We ran HSE12s on Cu3Au-type MnPt3 (ε_biax = +2% in the (111) plane) and found that its calculated band gap is 0.00 eV.
We ran r2SCAN+rVV10 on Ba2RuTaO6 in No. 225 and found that its DOS near EF (about ±0.2 eV) is 0.331 states/eV per atom, its spin polarization near EF is -99.80 % and its maximum local spin moment is 0.678 μ_B.
We ran PBEsol on BaCaS4 in No. 13 and found that its transverse wave speed cT in a polycrystalline solid is 2.225 km/s and its elastic Debye temperature θD is 252.8 K.
We ran PET-OMat-S+D3(BJ) (machine-learned potential) on HgTe in No. 62 and found that its formation energy from the elements is -0.07 eV per atom. In experiments on HgTe (F-43m), the formation enthalpy is -33.89 kJ/mol.